First-principles data

Q: What does HISS give for an interstitial H atom near the interface of a GeO2 layer on Ge(001) (1.7 Å into the amorphous GeO2 from interface 1, bonded to 1 O at charge +1, bonded to 1 H at charge -1) (remark: one site in one model; shallow levels aren't counted; its rebonding leaves an atom further out short of a bond; the defect moves or rebonds away from this site; its depth differs with its charge)?
A: The charge state of lowest formation energy with EF at the germanium valence band edge is 1 e and the stable charge state at the Ge CBM is -1 e.